Formula	Symmetry	Case	Method	Remark	Result
TcCuF₆	R3̄	(0001) in-plane biaxial strain of -1.5%	OFR2	doubtful: the average over energy may be far from the value at the Fermi level itself, and can even change the other way	near-Fermi-level density of states (DOS, window half-width ≈ 0.2 eV) 1.458 states/eV per atom
ZrAl3-type Pd3In	I4/mmm	+1.5% uniaxial strain along [001], other dimensions held	r2SCAN-L	doubtful: the average over energy may be far from the value at the Fermi level itself, and can even change the other way	near-Fermi-level density of states (DOS, window half-width ≈ 0.2 eV) 0.362 states/eV per atom
SrMgIn₂Ga₂	P3̄m1	-	PBEsol	-	near-Fermi-level density of states (DOS, window half-width ≈ 0.2 eV) 0.458 states/eV per atom
W₂GaC	R3m	keeping the Nb₂GaC lattice	HSE06	-	near-Fermi-level density of states (DOS, window half-width ≈ 0.2 eV) 0.488 states/eV per atom; ⟨v_F⟩ 6.002 10⁵ m/s
Ag₂CuAl₃	P4/mmm	keeping the Rh₂CuAl₃ lattice	optB88-vdW	-	near-Fermi-level density of states (DOS, window half-width ≈ 0.2 eV) 0.298 states/eV per atom
ScNi₆Zn	P6̄m2	-	PBEsol	-	near-Fermi-level density of states (DOS, window half-width ≈ 0.2 eV) 1.002 states/eV per atom; near-E_F spin polarization -50.42 %; largest on-site spin moment 0.272 μB
SrNiPb₃	I4mm	keeping the SrNiGe₃ lattice	r2SCAN-L	-	near-Fermi-level density of states (DOS, window half-width ≈ 0.2 eV) 0.236 states/eV per atom
ordered TiS₁.₅Se₀.₅	P3m1	-	LDA	-	near-Fermi-level density of states (DOS, window half-width ≈ 0.2 eV) 0.569 states/eV per atom